Q: What does r²SCAN give for ZrPd6Sb in #123?
A: The electron-phonon resistivity at 300 K is 45.2 micro-ohm cm.